Computed values

Compound; Space group; Theory; Result
Cs2AuTl2In4; I4/mmm; PBEsol, for its lowest face; "surface energy 0.07 J/m^2; Φ 1.73 eV"
tetragonal CsTi4Ru10Al4As2; I4/mmm; r2SCAN, for its lowest face; surface energy 0.30 J/m^2